First-principles data

Calculations on Zr2TiNi (P4/mmm) with r2SCAN meta-GGA yield a lattice constant a of 3.171 Å, a lattice constant c of 7.216 Å, a density of 6.613 g/cm³ and a mean distance to the nearest neighbour of 2.827 Å.